According to r²SCAN, CrNiAs in Pnma has a ρλ along the worst axis of 49.1 ×10⁻¹⁶ Ω m² and a degree of transport spin polarisation of 49 %.
According to r²SCAN, La2Pd5Cu5 in Pmmm has a colour parameter L* of 82, an a* (CIELAB colour) of -2, a CIELAB b* of 3 and a C*ab of 3.
According to r²SCAN, Ho2Sn2O7 in Fd-3m has a shear elastic modulus of 105 GPa, a Young's modulus of elasticity of 267 GPa, a Poisson's coefficient ν of 0.27, a density of 8.13 g/cm³, an inverse volume compressibility of 191 GPa and an AU of 0.03.
According to r²SCAN, Sc5Ga2Bi in I4/mcm has a ΔEf of -0.65 eV atom⁻¹.
At the r²SCAN level, NiPt8Cu2 in C2/m shows a saturation magnetization of 0.14 T and a spin polarization at EF of -17 %.
According to r²SCAN, TiRhPd2 in P4/mmm has a reflectivity (450 nm) of 63 %, a reflectivity (550 nm) of 68 %, a reflectivity (633 nm) of 65 % and a reflectivity (650 nm) of 65 %.
At the r²SCAN+rVV10 level, BaTeS3 in Pna2_1 shows an atomic volume of 28.5 Å3/atom.
According to r²SCAN, YPdSn2 in P4/nmm has a real part ε1 of the complex permittivity for 633 nm light of -15 and an ε2 at 633 nm of 12.